| crystal | case | functional | remark | result |
|---|---|---|---|---|
| the reaction Mo(cyclo[CCHCHCHCH])(CO)2(NO)* → Mo(CO)2(NO)* + cyclo[CCHCHCHCH]* on Mo(111) | - | harmonic transition-state theory on RPBE//rev-vdW-DF2 | the barrier may be far too high, as the path may not begin at the reactant's lowest pose; no saddle was found on the path | log10 k_f(200 °C) in s⁻¹ 10.7; log10 k_f(300 °C) in s⁻¹ 11.5; log10 k_f(400 °C) in s⁻¹ 12.1; log₁₀(k_−1/s⁻¹), reverse step, per site with θ = 1 for each reacting adsorbate, T = 300 °C 4.2 |
| breakdown of CHNH2 already adsorbed on Hf/N-terminated HfN(100) into NH2* and CH* | - | harmonic transition-state theory on r²SCAN+rVV10//rev-vdW-DF2 | the same calculation in rev-vdW-DF2 missed its lab check on barriers; the program warned about an electronic state | log10 k_f(200 °C) in s⁻¹ 2.7; log10 k_f(300 °C) in s⁻¹ 4.5; log10 k_f(400 °C) in s⁻¹ 5.8; log₁₀(k_−1/s⁻¹), reverse step, per site with θ = 1 for each reacting adsorbate, T = 300 °C -2.5 |
| COH(ads) → OH(ads) + C(ads) on Ir(111) | - | harmonic transition-state theory on rev-vdW-DF2 | this method missed its lab check on barriers | log10 k_f(200 °C) in s⁻¹ -5.3; log10 k_f(300 °C) in s⁻¹ -2.2; log10 k_f(400 °C) in s⁻¹ 0.0; log₁₀(k_−1/s⁻¹), reverse step, per site with θ = 1 for each reacting adsorbate, T = 300 °C 5.3 |
| elementary step TiF* + H* → Ti* + HF* on Al3Ti(110) with Al termination | - | harmonic transition-state theory on r²SCAN+rVV10//rev-vdW-DF2 | the same calculation in rev-vdW-DF2 missed its lab check on barriers; a lower minimum lies just before the saddle | log10 of the forward rate coefficient in s⁻¹ per surface site at 200 °C, for unit coverages of the reactants -13.6; log10 of the forward rate coefficient in s⁻¹ per surface site at 300 °C, for unit coverages of the reactants -8.8; log10 of the forward rate coefficient in s⁻¹ per surface site at 400 °C, for unit coverages of the reactants -5.5 |
| COH* dissociation into OH* and C* on the Si-terminated IrSi(011) surface (lattice parameters b < a < c) | - | harmonic transition-state theory on r²SCAN+rVV10//rev-vdW-DF2 | the same calculation in rev-vdW-DF2 missed its lab check on barriers | log10 k_f(200 °C) in s⁻¹ 2.3; log10 k_f(300 °C) in s⁻¹ 4.1; log10 k_f(400 °C) in s⁻¹ 5.4; log₁₀(k_−1/s⁻¹), reverse step, per site with θ = 1 for each reacting adsorbate, T = 300 °C -1.7 |
| the reaction Al(CH3)2Cl2* + Ti(CH3)Cl2* → Ti(CH3)2Cl2* + Al(CH3)Cl2* on Al-terminated γ-TiAl(110) | - | harmonic transition-state theory on RPBE//rev-vdW-DF2 | may include the slab's own magnetism; only an estimate, as no saddle converged | log10 of the forward rate coefficient in s⁻¹ per surface site at 200 °C, for unit coverages of the reactants 0.4; log10 of the forward rate coefficient in s⁻¹ per surface site at 300 °C, for unit coverages of the reactants 2.3; log10 of the forward rate coefficient in s⁻¹ per surface site at 400 °C, for unit coverages of the reactants 3.7 |
| reaction Ni(dmap)2* → Ni(dmap)* + dmap* on Ni-terminated δ-Ni2Si(100) (axes b < a < c) | dmap: 1-dimethylamino-2-propoxide | harmonic transition-state theory on rev-vdW-DF2 | this method missed its lab check on barriers; DFT didn't follow the whole path | log10 k_f(200 °C) in s⁻¹ 9.4; log10 k_f(300 °C) in s⁻¹ 10.1; log10 k_f(400 °C) in s⁻¹ 10.6; log₁₀(k_−1/s⁻¹), reverse step, per site with θ = 1 for each reacting adsorbate, T = 300 °C -5.5; log₁₀ of the surface reaction probability per collision from the gas phase at 300 °C 0.0 |
| cyclo[CCCHCHCHCH]_ads → cyclo[CCCCHCHCH]_ads + H_ads at the rhodium (211) surface | - | harmonic transition-state theory on optB88-vdW//rev-vdW-DF2 | the same calculation in rev-vdW-DF2 missed its lab check on barriers | log10 k_f(200 °C) in s⁻¹ 4.1; log10 k_f(300 °C) in s⁻¹ 5.7; log10 k_f(400 °C) in s⁻¹ 6.9; log₁₀(k_−1/s⁻¹), reverse step, per site with θ = 1 for each reacting adsorbate, T = 300 °C 6.1 |
| Zn(C2H5)2F* dissociation into Zn(C2H5)F* and C2H5* on Ru(0001) | - | harmonic transition-state theory on RPBE//rev-vdW-DF2 | - | log10 k_f(200 °C) in s⁻¹ 13.0; log10 k_f(300 °C) in s⁻¹ 13.0; log10 k_f(400 °C) in s⁻¹ 12.9; log₁₀(k_−1/s⁻¹), reverse step, per site with θ = 1 for each reacting adsorbate, T = 300 °C 4.2 |
| the reaction Al(N(CH3)2)(MeCp)* → Al(N(CH3)2)* + (MeCp)* on Al/Sc-terminated Al3Sc(111) | - | harmonic transition-state theory on rev-vdW-DF2 | this method missed its lab check on barriers; the surface itself rearranges | log10 k_f(200 °C) in s⁻¹ 9.2; log10 k_f(300 °C) in s⁻¹ 9.7; log10 k_f(400 °C) in s⁻¹ 10.2; log₁₀(k_−1/s⁻¹), reverse step, per site with θ = 1 for each reacting adsorbate, T = 300 °C 6.5 |
| CH3CHCH2N(CH3)CH3(a) → CH3CHCHN(CH3)CH3(a) + H(a) on NiSi(111)-Ni/Si | - | harmonic transition-state theory on rev-vdW-DF2 | this method missed its lab check on barriers; the barrier may be too low, as DFT didn't follow the whole path | log10 k_f(200 °C) in s⁻¹ 2.4; log10 k_f(300 °C) in s⁻¹ 4.5; log10 k_f(400 °C) in s⁻¹ 6.1; log₁₀(k_−1/s⁻¹), reverse step, per site with θ = 1 for each reacting adsorbate, T = 300 °C 3.0 |
| the reaction CH2NH* → CHNH* + H* on Sc/Si-terminated ScSi(010) (axes c < a < b) | - | harmonic transition-state theory on rev-vdW-DF2 | this method missed its lab check on barriers | log10 k_f(200 °C) in s⁻¹ 6.6; log10 k_f(300 °C) in s⁻¹ 7.7; log10 k_f(400 °C) in s⁻¹ 8.6; log₁₀(k_−1/s⁻¹), reverse step, per site with θ = 1 for each reacting adsorbate, T = 300 °C 6.8; log₁₀ of the surface reaction probability per collision from the gas phase at 300 °C 0.0 |
| the reaction Mo(HBr)(NH)* → Mo(NH)* + HBr* on Mo/N-terminated β-Mo2N(001) | - | harmonic transition-state theory on r²SCAN+rVV10//rev-vdW-DF2 | the same calculation in rev-vdW-DF2 missed its lab check on barriers | log10 k_f(200 °C) in s⁻¹ 9.3; log10 k_f(300 °C) in s⁻¹ 9.8; log10 k_f(400 °C) in s⁻¹ 10.2 |
| Pt(PF3)2* → Pt(PF3)* + PF3* on Si-terminated PtSi(011) (b < a < c) | - | harmonic transition-state theory on rev-vdW-DF2 | this method missed its lab check on barriers | log10 k_f(200 °C) in s⁻¹ 3.6; log10 k_f(300 °C) in s⁻¹ 5.3; log10 k_f(400 °C) in s⁻¹ 6.4; log₁₀(k_−1/s⁻¹), reverse step, per site with θ = 1 for each reacting adsorbate, T = 300 °C 11.0 |
| reaction Al(CH3CH(CH2)CH3)2(dmap)* → Al(CH3CH(CH2)CH3)(dmap)* + CH3CH(CH2)CH3* on Al/Ni-terminated NiAl(110) | dmap: 1-dimethylamino-2-propoxide | harmonic transition-state theory on optB88-vdW//rev-vdW-DF2 | the same calculation in rev-vdW-DF2 missed its lab check on barriers | log10 k_f(200 °C) in s⁻¹ 7.4; log10 k_f(300 °C) in s⁻¹ 8.2; log10 k_f(400 °C) in s⁻¹ 8.9; log₁₀(k_−1/s⁻¹), reverse step, per site with θ = 1 for each reacting adsorbate, T = 300 °C 8.2; log₁₀ of the surface reaction probability per collision from the gas phase at 300 °C 0.0 |
| elementary step TiBr* → Ti* + Br* on C49-TiSi2(021) with Si termination (cell axes a < c < b) | - | harmonic transition-state theory on optB88-vdW//rev-vdW-DF2 | the same calculation in rev-vdW-DF2 missed its lab check on barriers; the surface itself rearranges | log10 k_f(200 °C) in s⁻¹ 1.1; log10 k_f(300 °C) in s⁻¹ 3.1; log10 k_f(400 °C) in s⁻¹ 4.4; log₁₀(k_−1/s⁻¹), reverse step, per site with θ = 1 for each reacting adsorbate, T = 300 °C 9.6 |
| surface decomposition of SiH4* to SiH3* + H* on the Si termination of Mo3Si(110) | - | harmonic transition-state theory on r²SCAN+rVV10//rev-vdW-DF2 | the same calculation in rev-vdW-DF2 missed its lab check on barriers | log10 k_f(200 °C) in s⁻¹ 11.3; log10 k_f(300 °C) in s⁻¹ 11.7; log10 k_f(400 °C) in s⁻¹ 12.0; log₁₀(k_−1/s⁻¹), reverse step, per site with θ = 1 for each reacting adsorbate, T = 300 °C 11.8; log₁₀ of the surface reaction probability per collision from the gas phase at 300 °C 0.0 |
| reaction Ru(Cp)* → Ru* + (Cp)* on Al-terminated RuAl(100) | - | harmonic transition-state theory on optB88-vdW//rev-vdW-DF2 | the same calculation in rev-vdW-DF2 missed its lab check on barriers; no saddle, and the path may rise further | log10 k_f(200 °C) in s⁻¹ -0.5; log10 k_f(300 °C) in s⁻¹ 1.8; log10 k_f(400 °C) in s⁻¹ 3.5; log₁₀(k_−1/s⁻¹), reverse step, per site with θ = 1 for each reacting adsorbate, T = 300 °C 12.9 |
| the reaction SiHF* → SiF* + H* on Si-terminated hexagonal MoSi2(10-11) | - | harmonic transition-state theory on r²SCAN+rVV10//rev-vdW-DF2 | the same calculation in rev-vdW-DF2 missed its lab check on barriers; an earlier saddle may be higher; no saddle was found on the path | log10 k_f(200 °C) in s⁻¹ 12.7; log10 k_f(300 °C) in s⁻¹ 12.8; log10 k_f(400 °C) in s⁻¹ 12.9; log₁₀(k_−1/s⁻¹), reverse step, per site with θ = 1 for each reacting adsorbate, T = 300 °C 8.0 |
| reaction Al(CH3CH(CH2)CH3)2* → Al(CH3CH(CH2)CH3)* + CH3CH(CH2)CH3* on Al-terminated Al3Ta(110) | - | harmonic transition-state theory on r²SCAN+rVV10//rev-vdW-DF2 | the same calculation in rev-vdW-DF2 missed its lab check on barriers; only an estimate, as no saddle converged | log10 k_f(200 °C) in s⁻¹ 9.8; log10 k_f(300 °C) in s⁻¹ 10.3; log10 k_f(400 °C) in s⁻¹ 10.6; log₁₀(k_−1/s⁻¹), reverse step, per site with θ = 1 for each reacting adsorbate, T = 300 °C 12.6 |
| the reaction Al(N(CH3)2)2(iPr-amd)* → Al(N(CH3)2)(iPr-amd)* + N(CH3)2* on Al/Co-terminated CoAl(110) | iPr-amd: N,N'-diisopropylacetamidinate | harmonic transition-state theory on rev-vdW-DF2 | this method missed its lab check on barriers | log10 k_f(200 °C) in s⁻¹ 7.8; log10 k_f(300 °C) in s⁻¹ 8.8; log10 k_f(400 °C) in s⁻¹ 9.5; log₁₀(k_−1/s⁻¹), reverse step, per site with θ = 1 for each reacting adsorbate, T = 300 °C 0.4; log₁₀ of the surface reaction probability per collision from the gas phase at 300 °C 0.0 |
| CH2CHCH(a) → CH2CHC(a) + H(a) on CoSi(100)-Co/Si | - | harmonic transition-state theory on rev-vdW-DF2 | this method missed its lab check on barriers | log10 k_f(200 °C) in s⁻¹ 4.9; log10 k_f(300 °C) in s⁻¹ 6.4; log10 k_f(400 °C) in s⁻¹ 7.4; log₁₀(k_−1/s⁻¹), reverse step, per site with θ = 1 for each reacting adsorbate, T = 300 °C 9.0 |
| Cl-transfer step from adsorbed Al(CH3)3Cl to the Cu(111) surface, Al(CH3)3Cl* → Al(CH3)3* + Cl* | - | harmonic transition-state theory on RPBE//rev-vdW-DF2 | only an estimate, as no saddle converged | log10 k_f(200 °C) in s⁻¹ 11.6; log10 k_f(300 °C) in s⁻¹ 11.8; log10 k_f(400 °C) in s⁻¹ 12.0; log₁₀(k_−1/s⁻¹), reverse step, per site with θ = 1 for each reacting adsorbate, T = 300 °C 12.8 |
| dissociation of adsorbed Ta(HBr)NBr3 to adsorbed TaNBr3 and HBr on N-terminated ε-TaN(10-11) | - | harmonic transition-state theory on RPBE//rev-vdW-DF2 | the saddle has no imaginary mode on a rigid slab | log10 k_f(200 °C) in s⁻¹ 8.5; log10 k_f(300 °C) in s⁻¹ 9.3; log10 k_f(400 °C) in s⁻¹ 9.9; log₁₀(k_−1/s⁻¹), reverse step, per site with θ = 1 for each reacting adsorbate, T = 300 °C -0.3 |
| *RhCl3 + *H → *RhCl2 + *HCl on the mixed Al/Rh-terminated RhAl(110) surface | - | harmonic transition-state theory on optB88-vdW//rev-vdW-DF2 | the same calculation in rev-vdW-DF2 missed its lab check on barriers; only an estimate, as no saddle converged | log10 of the forward rate coefficient in s⁻¹ per surface site at 200 °C, for unit coverages of the reactants 6.3; log10 of the forward rate coefficient in s⁻¹ per surface site at 300 °C, for unit coverages of the reactants 7.5; log10 of the forward rate coefficient in s⁻¹ per surface site at 400 °C, for unit coverages of the reactants 8.4; log₁₀(k_−1/s⁻¹), reverse step, per site with θ = 1 for each reacting adsorbate, T = 300 °C 11.0 |
| reaction Cu(cyclo[CH2CH2CHCHCH2CHCHCH])(hfac)* → Cu(hfac)* + cyclo[CH2CH2CHCHCH2CHCHCH]* on Al-terminated θ-CuAl2(001) | hfac: hexafluoroacetylacetonate | harmonic transition-state theory on RPBE//rev-vdW-DF2 | a pose with a barely broken bond is lower; the saddle has no imaginary mode on a rigid slab; further bonds break past the saddle | log10 k_f(200 °C) in s⁻¹ 1.7; log10 k_f(300 °C) in s⁻¹ 3.8; log10 k_f(400 °C) in s⁻¹ 5.2 |
| surface reaction H2O* + I* → HI* + OH* on the Si-terminated CoSi2(111) surface | - | harmonic transition-state theory on optB88-vdW//rev-vdW-DF2 | the same calculation in rev-vdW-DF2 missed its lab check on barriers; no saddle, and the path may rise further | log10 of the forward rate coefficient in s⁻¹ per surface site at 200 °C, for unit coverages of the reactants 7.8; log10 of the forward rate coefficient in s⁻¹ per surface site at 300 °C, for unit coverages of the reactants 8.5; log10 of the forward rate coefficient in s⁻¹ per surface site at 400 °C, for unit coverages of the reactants 9.0; log₁₀(k_−1/s⁻¹), reverse step, per site with θ = 1 for each reacting adsorbate, T = 300 °C 12.2 |